Calculated properties

amorphous InGaZnO4 (cooled at 270 K/ps), In atom (neighbours O at 2.14, 2.15, 2.25 and 2.43 Å; nearest metal Zn at 2.86 Å; 3.22 Å from the defect) with the most spin in its sphere at an O vacancy holding one H (charge 0; as H on metal; the missing O was bonded to 2 In and 2 Zn; nearest metals Zn at 1.7 Å, Zn at 1.8 Å, Ga at 2.7 Å, In at 2.7 Å and Ga at 3.3 Å) by LAK on r2SCAN geometries (remark: a learned potential made the glass; it may ionize in a larger cell; this form is never the stable one in HSE06) -> s-projected atomic spin population (PAW sphere) 0.220 electrons, p-projected spin density integrated over the atomic PAW sphere 0.056 electrons, d-projected spin population within the atomic PAW sphere -0.002 electrons